Simulation summary

SCAN predicts that KTaO3 (space group Pm-3m) (-1.2% biaxial strain in the (001) plane) has a mean electron mass of 0.41 electron masses. In the lab, unstrained KTaO3 (perovskite, Pm-3m) shows an electron mass of 0.8 m_e (density-of-states, Seebeck coefficient).